We ran HSE06 on r2SCAN geometries on a Ga atom (bonded to 5 O; to 4 O without the defect; 3.60 Å from the defect) at interstitial H (charge -1; as a hydroxyl; nearest metals Zn at 2.4 Å, Zn at 2.5 Å, In at 2.6 Å, Zn at 3.0 Å and Ga at 3.4 Å) in amorphous InGaZnO4 (a-InGaZnO4) (remark: such values missed their lab check; a learned potential made the glass; metals trap two of the electrons, and in HSE06 such forms are almost never as stable as charge +1; the sign means little, as η is near 1) and found that its quadrupole coupling C_Q of ⁷¹Ga is -11.8 MHz.